Computed values

We ran DFT-HSE06 on the scandium-zirconium pair (Sc_Hf–Zr_Hf) in baddeleyite-type HfO2 (charge +1, spin 1, about C1 symmetry, nucleus: O with 3 Hf at 2.04 to 2.20 Å, 4.03 Å from the atom with the most spin) and found that its p-orbital spin population in the atom's PAW sphere is 0.091 electrons. When C on Si's site next to Ti on Si's site in β-Si3N4 (P63/m) (charge -3, spin 1/2, about C1 symmetry, nucleus: N with 2 Si at 1.67 Å and 1 Ti at 2.04 Å, 2.04 Å from the atom with the most spin) is calculated with DFT-HSE06, the p-orbital spin population in the atom's PAW sphere is -0.006 electrons. We ran DFT-HSE06 on O on N's site next to Y on Al's site in wurtzite AlN (P63mc) (charge 0, spin 1/2, about C1 symmetry, nucleus: N with 4 Al at 1.87 to 1.90 Å, 1.9 Å from the atom with the most spin) (remark: this charge is never the stable one) and found that its p-orbital spin population in the atom's PAW sphere is 0.027 electrons. When La on Zr's site next to La on Zr's site in ZrSiO4 (I41/amd) (charge -1, spin 1/2, about Cs symmetry, nucleus: O with 1 Si at 1.60 Å, 1 Zr at 2.14 Å and 1 La at 2.53 Å, 2.44 Å from the atom with the most spin) is calculated with DFT-HSE06, the p-orbital spin population in the atom's PAW sphere is 0.166 electrons. When Cu on Y's site in cubic Y2O3 (Ia-3) (charge +2, spin 1, on the Y site with 6 O at a mean 2.28 Å, about C1 symmetry, nucleus: O with 1 Cu at 1.89 Å and 3 Y at 2.35 to 2.77 Å, 3.0 Å from the atom with the most spin) is calculated with DFT-HSE06 (remark: a lower, rearranged state exists), the p-orbital spin population in the atom's PAW sphere is 0.034 electrons. When the aluminum-iron pair (Al_Ga–Fe_Ga) in wurtzite GaN (charge 0, spin 5/2, about C1 symmetry, nucleus: N with 3 Ga at 1.95 Å and 1 Fe at 1.97 Å, 1.97 Å from the atom with the most spin) is calculated with DFT-HSE06, the p-orbital spin population in the atom's PAW sphere is 0.100 electrons. We ran DFT-HSE06 on Ni on Zr's site in monoclinic ZrO2 (P21/c) (charge +2, spin 1, about C1 symmetry, nucleus: O with 3 Zr at 2.06 to 2.14 Å, 4.73 Å from the atom with the most spin) (remark: a lower, rearranged state exists) and found that its p-orbital spin population in the atom's PAW sphere is 0.057 electrons. We ran DFT-HSE06 on Al on Si's site next to B on Si's site in Si2N2O (Cmc21) (charge -1, spin 1/2, about C1 symmetry, nucleus: O with 1 B at 1.46 Å and 1 Si at 1.61 Å, 2.42 Å from the atom with the most spin) and found that its p-orbital spin population in the atom's PAW sphere is 0.032 electrons.